First-principles data

At the PBE level, Bi2Pb2O7 (bismuth lead oxide) (#227) (remark: doubtful: the average over energy may be far from the value at the Fermi level itself, and can even change the other way) shows a density of states within about 0.4 eV of the Fermi level of 0.352 states/eV per atom.